Computed values

GGA-PBEsol run on NiMo (Pm-3m) (remark: doubtful: the cell is unstable against strain in DFT) finished: elastic constant C11 = 120.9 GPa, elastic constant C12 = 324.5 GPa, elastic constant C44 = 89.95 GPa
GGA-PBEsol run on Ga2AlPAs2 (Imm2), -2% biaxial strain in the (010) plane finished: computed band gap = 0.95 eV
r²SCAN run on monoclinic Ba4 Fe1 O12 Re2 (No. 12) finished: net magnetic moment = 0.21 μB/atom
r²SCAN run on tetragonal In1 Ir1 Li2 (No. 139) finished: computed band gap = 0.00 eV